Computed values

diamond-cubic germanium [Fd3̄m], oxygen interstitial defect next to a substitutional sulfur impurity, experimental lattice parameters, charge state +2, Cs symmetry by DFT (PBEsol) => mean O–Ge distance over 2 neighbors of the defect O atom in a 64-site cell with one k-point 1.778 Å, mean S–Ge distance over 2 neighbors of the defect S atom in a 64-site cell with one k-point 2.412 Å